DFT-r2SCAN run on Al3La4Zn (space group Amm2) finished: magnetic moment = 0.00 μB/atom
DFT-r2SCAN run on IPSr2 (space group R-3m) finished: magnetic moment = 0.00 μB/atom
DFT-HSE06 run on CuSbSr (space group P63/mmc) finished: calculated E_g (direct) = 0.97 eV
DFT-r2SCAN run on KO2V (space group I-42d) finished: theoretical density = 3.27 g/cc, cohesive energy = 5.04 eV per atom, density of states at the Fermi level = 0.02 per eV per atom
DFT-r2SCAN run on PSe3V (space group C2/m) finished: formation enthalpy = -0.61 eV per atom
DFT-r2SCAN run on Cl6Eu2Mg (space group P-3) finished: maximum local magnetic moment = 6.89 Bohr magnetons, volume magnetization μ_0M = 0.77 T, energy of the lowest non-ferromagnetic order relative to the ferromagnetic state = 0.0 meV per magnetic atom
DFT-r2SCAN run on BBaCuSe3 (space group P21/c) finished: formation enthalpy = -0.89 eV per atom
r2SCAN+D4 run on Bi7Sb (space group R3m) finished: theoretical density = 9.26 g/cc, E_hull (compound itself excluded from the hull) = 6 meV/atom, density of states at the Fermi level = 0.08 per eV per atom
DFT-HSE06 run on AlLaO4Sr (space group Cmcm) finished: calculated E_g (direct) = 4.60 eV
r2SCAN+rVV10 run on BrLiOPb (space group Pnma) finished: theoretical density = 5.92 g/cc, cohesive energy = 3.78 eV per atom
DFT-r2SCAN run on W2MnB2 (space group Immm) finished: maximum local magnetic moment = 1.98 Bohr magnetons, volume magnetization μ_0M = 0.45 T, magnitude of the spin polarization at the Fermi level = 3 %, energy of the lowest non-ferromagnetic order relative to the ferromagnetic state = 33 meV per magnetic atom
r2SCAN+U run on Sr2MnSbO6 (space group C2/m) finished: average volume per atom = 12.6 Å3/atom
r2SCANh run on CrO2 (space group C2/m), element: Li finished: mean binding energy of lithium in the interstices = 3.89 eV per atom, average Li intercalation voltage = 3.89 V, volume increase of the Li-filled structure relative to the unfilled host = 3.4 %, calculated bandgap of the Li-filled structure = 0.00 eV, average Li insertion potential = 3.89 V
r2SCAN+rVV10 run on AlCl5Cr2Se (space group Cm) finished: maximum local magnetic moment = 3.40 Bohr magnetons, volume magnetization μ_0M = 0.44 T, energy of the lowest non-ferromagnetic order relative to the ferromagnetic state = 2 meV per magnetic atom
r2SCAN+U run on F5Mn2 (space group C2/m) finished: calculated E_g (direct) = 1.00 eV
PBEsol+DMFT at 600 K with a fixed double counting, paramagnetic run on half-Heusler AsMnNi, double counting: fixed, kelvin: 600 finished: band gap of the paramagnetic state from DMFT = 0.0 eV, largest PM-state long-lived site magnetic moment along one axis calculated with DMFT = 3.7 Bohr magnetons, highest DMFT-calculated instantaneous local moment along the quantization axis = 3.83 Bohr magnetons